Crystal & Space group & System & Functional & Result \\
\hline
CaGd2MgAlSi3O11N & F222 & - & DFT-r2SCAN & calculated band gap 2.26 eV \\
Sc$_6$Ta$_3$C$_6$S$_2$Cl & P-3m1 & - & DFT-r2SCAN & crystallographic density D$_x$ 6.68 g/cm^3; decomposition energy (negative if stable) 0 meV atom⁻¹; cohesive energy of the solid 6.88 eV per atom; density of states at the Fermi level 0.24 per eV per atom \\
TlLa2O2 & I4/mmm & - & DFT-r2SCAN & crystallographic density D$_x$ 7.22 g/cm^3; decomposition energy (negative if stable) -23 meV atom⁻¹; cohesive energy of the solid 5.79 eV per atom \\
CaCd(O$_2$)$_2$ & P2$_1$/c & - & DFT-r2SCAN & crystallographic density D$_x$ 4.66 g/cm^3; decomposition energy (negative if stable) 121 meV atom⁻¹; cohesive energy of the solid 3.79 eV per atom \\
Ga$_{12}$O$_{17}$ & C2/m & (100) surface plane & DFT-r2SCAN & E$_{ads}$ of intact H$_2$O with the calculation's own functional -0.87 eV \\
KSr5Ca5GdZn6Bi12 & Cm & - & DFT-HSE06 & calculated band gap 0.30 eV \\
BaHf$_{12}$S$_8$ & P2$_1$/m & - & DFT-r2SCAN & calculated band gap 0.00 eV \\
Cs$_6$ZnAs$_2$Se & R-3m & (0001) surface plane & r2SCAN+rVV10 & semilocal ionisation potential IP = E$_{vac}$ − E$_V$ 2.16 eV; electron affinity χ from a semilocal functional 1.07 eV \\
Ti$_3$Fe$_9$Al$_4$ & P4/mmm & - & DFT-r2SCAN & K$_0$ 120 GPa \\
Li24Hf12AsN23 & R3 & neutral N vacancy, N-rich & DFT-r2SCAN & ΔE$_f$ 4.37 eV \\
TlPaO$_3$ & Pm-3m & face: (0 0 1) & r2SCAN+rVV10 & E$_{surf}$ of the energetically most favourable (001) termination 0.99 J/m^2 \\
Cs$_2$Mo$_3$Te$_4$ & Pm-3m & neutral missing Te atom (VTe), at the Te-rich extreme & DFT-r2SCAN & ΔE$_f$ 2.98 eV \\